Computed values

zirconium titanium nitride Zr<sub>2</sub>Ti<sub>3</sub>N<sub>6</sub> (space group C2/m); PBEsol; ρ: 5.63 g/cm3; energy relative to competing phases: 53 meV/atom; electronic density of states at the Fermi level N(E<sub>F</sub>): 0.21 per eV per atom
Ba3 O12 Sc2 Te2 (space group P-4m2); r2SCAN; ρ: 5.91 g/cm3; E<sub>coh</sub> per atom: 5.40 eV per atom
Ni2Mo3O11 (space group P-1); r²SCAN+U+rVV10; ρ: 4.96 g/cm3
rock-salt PaAs; PBEsol; ρ: 10.85 g/cm3; electronic density of states at the Fermi level N(E<sub>F</sub>): 1.05 per eV per atom
yttrium oxide Y<sub>3</sub>O<sub>4</sub> (space group P-3m1); r²SCAN+rVV10; ρ: 4.56 g/cm3; energy relative to competing phases: 210 meV/atom; E<sub>coh</sub> per atom: 7.01 eV per atom; electronic density of states at the Fermi level N(E<sub>F</sub>): 0.09 per eV per atom
Cs2 Si1 Te3 (space group C2/m); r²SCAN+rVV10; ρ: 4.12 g/cm3; energy relative to competing phases: 39 meV/atom; E<sub>coh</sub> per atom: 3.12 eV per atom
nickel platinum boride Ni<sub>8</sub>Pt<sub>8</sub>B (space group I4/mmm); r2SCAN; ρ: 15.67 g/cm3; energy relative to competing phases: 33 meV/atom; E<sub>coh</sub> per atom: 5.36 eV per atom; electronic density of states at the Fermi level N(E<sub>F</sub>): 0.78 per eV per atom
Cu2W4O11Te2 (space group Immm); r2SCAN; ρ: 7.03 g/cm3; energy relative to competing phases: 67 meV/atom; E<sub>coh</sub> per atom: 5.74 eV per atom; electronic density of states at the Fermi level N(E<sub>F</sub>): 0.21 per eV per atom
La12PuW5O36 (space group P-1); r2SCAN; ρ: 6.68 g/cm3; E<sub>coh</sub> per atom: 6.78 eV per atom
magnesium osmium boride MgOsB<sub>2</sub> (space group Pnma); r2SCAN; ρ: 8.95 g/cm3; energy relative to competing phases: 42 meV/atom; E<sub>coh</sub> per atom: 5.74 eV per atom; electronic density of states at the Fermi level N(E<sub>F</sub>): 0.18 per eV per atom
PmB4 (space group P4/mbm); r2SCAN; ρ: 5.87 g/cm3; energy relative to competing phases: -85 meV/atom; electronic density of states at the Fermi level N(E<sub>F</sub>): 0.09 per eV per atom
lanthanum nickel oxide La<sub>3</sub>Ni<sub>4</sub>O<sub>12</sub> (space group R-3c); r2SCAN; ρ: 6.46 g/cm3; energy relative to competing phases: 154 meV/atom; E<sub>coh</sub> per atom: 5.35 eV per atom; electronic density of states at the Fermi level N(E<sub>F</sub>): 0.38 per eV per atom